{"formula": "Rh (metallic rhodium)", "sg": "Fm-3m, No. 225", "case": "γ-line for a rigid shift of 1/2[1-10] on the (111) plane", "xc": "DFT-r2SCAN", "remark": "not checked against measurements", "unstable stacking fault energy (also relaxed sideways) [mJ/m²]": 493, "fraction of the slip at the energy's maximum (also relaxed sideways)": 0.72}